According to PBEsol, CoSbTe [P213] has a G_Hill of 78.35 GPa, a Hill Young's modulus E_H of 190.7 GPa, a stiffness matrix element C11 of 248.6 GPa, a stiffness matrix element C12 of 44.12 GPa, a stiffness matrix element C44 of 65.50 GPa and a Γ-point frequency of the computational cell's topmost phonon branch of 247.1 cm-1.